First-principles data

crystal  space group  system  theory  remark  surface energy γ [J/m2]
(101) scheelite-type yttrium orthovanadate surface  I4_1/a  thickness t = 9.1 Å  DFT (r2SCAN)  -  1.09
(10-10) trigonal ZrTiN2 surface  P-3m1  thickness t = 9.0 Å  DFT-LDA  doubtful: it includes the strain energy of another functional's geometry  3.00
Nb6Mo  C2/m  (100) surface, 10.2 Å film  DFT (r2SCAN)  -  2.47
(010) monoclinic Ca2AgGaN surface  P2_1/m  thickness t = 5.4 Å  r²SCAN+SOC  doubtful: it includes the strain energy of another functional's geometry  1.02
(110) orthorhombic CaYCu2Ga4 surface  Amm2  thickness t = 8.9 Å  DFT (PBEsol)  -  1.40
(100) tetragonal Rb2NiCl5 surface  I4mm  thickness t = 14.1 Å  DFT (PBEsol)  -  0.14
(110) monoclinic IrNi5 surface  C2/m  thickness t = 12.8 Å  DFT (PBEsol)  -  2.63
CsRbAuCl  R3m  (11-20) surface, 14.4 Å film  DFT (r2SCAN)  -  0.21